Calculated properties

According to r²SCAN, AgPd2Ca2 (Immm, orthorhombic) has a ρ_calc of 6.11 g/cm³, a decomposition energy (negative if stable) of -47 meV per atom, an energy of cohesion of 3.66 eV atom⁻¹ and a D(EF) of 0.30 per eV per atom.
According to r²SCAN+rVV10, ZnYAsO (P4/nmm, tetragonal) has a ρ_calc of 6.00 g/cm³, a decomposition energy (negative if stable) of -39 meV per atom and an energy of cohesion of 5.05 eV atom⁻¹.
At the r²SCAN+rVV10 level, Cs3ScAs2 (Ibam) shows a ρ_calc of 4.15 g/cm³, a decomposition energy (negative if stable) of -25 meV per atom and an energy of cohesion of 2.98 eV atom⁻¹.
According to r²SCAN, Th4KAs5 (R-3m, rhombohedral) has a ρ_calc of 7.62 g/cm³, a decomposition energy (negative if stable) of -1 meV per atom, an energy of cohesion of 5.33 eV atom⁻¹ and a D(EF) of 0.32 per eV per atom.
At the r²SCAN+rVV10 level, MgInAlO4 (Imma) shows a ρ_calc of 4.94 g/cm³, a decomposition energy (negative if stable) of 93 meV per atom and an energy of cohesion of 5.47 eV atom⁻¹.
At the r²SCAN level, BaAcAg2 (P21/m) shows a ρ_calc of 7.17 g/cm³, a decomposition energy (negative if stable) of 18 meV per atom, an energy of cohesion of 3.07 eV atom⁻¹ and a D(EF) of 0.80 per eV per atom.
According to r²SCAN+rVV10, SnMgNa2 (P63/mmc, hexagonal) has a ρ_calc of 2.88 g/cm³ and an energy of cohesion of 2.17 eV atom⁻¹.
At the r²SCAN+rVV10 level, ordered CsSe0.5S0.5 (Imm2, orthorhombic) shows a ρ_calc of 3.52 g/cm³, a decomposition energy (negative if stable) of 38 meV per atom and an energy of cohesion of 2.95 eV atom⁻¹.
According to r²SCAN, MoSb2 (C2/m) has a ρ_calc of 8.75 g/cm³, a decomposition energy (negative if stable) of 6 meV per atom, an energy of cohesion of 3.57 eV atom⁻¹ and a D(EF) of 0.32 per eV per atom.
At the r²SCAN level, GaCoPu (C2/m, monoclinic) shows a ρ_calc of 11.42 g/cm³, a decomposition energy (negative if stable) of -8 meV per atom, an energy of cohesion of 3.95 eV atom⁻¹ and a D(EF) of 1.06 per eV per atom.
According to r²SCAN, Mg3As2 (R32, rhombohedral) has a ρ_calc of 3.13 g/cm³. Experiment gives Mg3As2 (phase not stated) a density of 3.148 g/cm³ (298 K, cubic).
According to r²SCAN, Hg3S2F2 (I213, cubic) has a ρ_calc of 8.53 g/cm³, a decomposition energy (negative if stable) of -52 meV per atom and an energy of cohesion of 2.19 eV atom⁻¹. Experimentally, it has a density of 8.64 g/cm³ (powder, pycnometry).